Simulation summary

We ran TPSS on PtCo (space group P6₃/mmc) (nonmagnetic calculation) (remark: doubtful: it includes the strain energy of another functional's geometry) and found that its ΔE vs. the FM-initialized calculation is 434.8 meV per Co atom.
When Co₂Pd₄Si₃ (space group Amm2) (nonmagnetic calculation) is calculated with PW91 (remark: doubtful: it includes the strain energy of another functional's geometry), the ΔE vs. the FM-initialized calculation is 11.89 meV per Co atom.